Calculated properties

tetragonal TiAu8 in I4/mmm, No. 139 by OFR2 (remark: doubtful: it includes the strain energy of another functional's geometry) -> formation enthalpy -0.11 eV per atom
La4Cs4SeS3Te4 in R3m by SG4 -> formation enthalpy -1.59 eV per atom
elpasolite-type Cs2NaAlF6 by r2SCAN+D3(BJ)+SOC (remark: doubtful: it includes the strain energy of another functional's geometry) -> formation enthalpy -3.46 eV per atom
Si8GeCSn6 in Cm by DFT (PBEsol) -> formation enthalpy 0.26 eV per atom